{"compound": "scheelite-type ytterbium orthovanadate", "method": "the free ion's multiplets", "effective magnetic moment of the free f ion at 300 K [μB]": 4.5}
{"compound": "cubic Ba2EuAsO6", "space_group": "Fm-3m, cubic", "method": "the free ion's multiplets", "effective magnetic moment of the free f ion at 300 K [μB]": 3.1}
{"compound": "orthorhombic LaSmAl", "space_group": "Pnma, orthorhombic", "method": "the free ion's multiplets", "effective magnetic moment of the free f ion at 300 K [μB]": 1.6}
{"compound": "tetragonal EuHO", "space_group": "P4/nmm, tetragonal", "method": "the free ion's multiplets", "effective magnetic moment of the free f ion at 300 K [μB]": 3.1}